Computed values

PBEsol run on α-cristobalite SiO2(101) with a single-silanol density of 4.9 nm⁻², band of the symmetric C-H stretch of CH3 bonded to O (3 modes per cell) at the reacting site before the step O-Hf(OMe)3* → O-HfH(OMe)2* + H2C=O (earlier: Hf(OMe)4 monomer binds at O-H and loses OMe as MeOH), 1.6 nm² surface cell (remark: such values missed their lab check in r2SCAN+rVV10) finished: intensity-weighted average harmonic wavenumber = 2913 cm⁻¹